[r2SCAN] InTi8 [No. 139]: ΔE_f = -0.07 eV/atom
[r2SCAN] Ca2La2Zn [Cmcm]: ΔE_f = -0.07 eV/atom
[vdW-DF-cx] Al2CuPt4Zn [No. 65]: DOS near E_F (about ±0.2 eV) = 0.209 states/eV per atom
[LAK] MgRhTiTl [No. 216]: theoretical minimum direct energy gap = 1.155 eV